Calculated properties

crystal  space group  case  theory  result
ZrNiLa2O6  P4/mmm  -  PBE  density of states within about 0.2 eV of the Fermi energy 0.176 states/eV per atom; near-EF spin polarization 12.78 %; largest atomic spin magnetic moment 0.505 Bohr magnetons
FeCaO2  P4/mmm  -  PBE  density of states within about 0.2 eV of the Fermi energy 0.470 states/eV per atom; mean magnitude of the group velocity on the Fermi surface 3.486 10⁵ m/s; near-EF spin polarization -63.24 %; largest atomic spin magnetic moment 2.826 Bohr magnetons
LaPbAlNbO6  F-43m  at 20 GPa  PBE+SOC  density of states within about 0.2 eV of the Fermi energy 0.503 states/eV per atom
LuYCu6  R-3m  on the lattice of LuYAg6  PBEsol  density of states within about 0.2 eV of the Fermi energy 0.550 states/eV per atom
Pb3Ga  P63/mmc  +3% equibiaxial strain in (0001)  SCAN  density of states within about 0.2 eV of the Fermi energy 0.570 states/eV per atom; mean in-plane stress σ∥ (positive = tensile) 1.817 GPa
Cu2MoTi  P4mm  -  PBE  density of states within about 0.2 eV of the Fermi energy 1.034 states/eV per atom; mean magnitude of the group velocity on the Fermi surface 2.163 10⁵ m/s
FeCuBaYO5  P4mm  +2.4% equibiaxial strain in (001)  PBEsol  density of states within about 0.2 eV of the Fermi energy 0.254 states/eV per atom; near-EF spin polarization 11.11 %; largest atomic spin magnetic moment 3.468 Bohr magnetons; strain energy per atom 15.13 meV per atom; mean in-plane stress σ∥ (positive = tensile) 8.130 GPa
Ti3Sn  Cmcm  +2% uniaxial strain along [010]  PBE  density of states within about 0.2 eV of the Fermi energy 0.949 states/eV per atom